{"compound": "clean (110) surface of molybdenum", "system": "surface Mo atom (bonded to 10 Mo, and to O, Cl and Mo of the adsorbate; 0.2 Å above the adsorbate-free surface's top heavy atom) beside reacted MoO2Cl2 (split into ClMo (on Mo), 2 × O (on Mo) and Cl (on Mo)), surface concentration Γ = 0.89 nm⁻²", "method": "RPBE ΔSCF on r²SCAN+rVV10 geometries", "remark": "its lab check passed, but had no case like this; other products may be lower", "EB(Mo 3d5/2) (EF = 0, calibrated to one experimental line) [eV]": 227.94, "Mo 3d5/2 BE shift from the substrate signal [eV]": 0.04}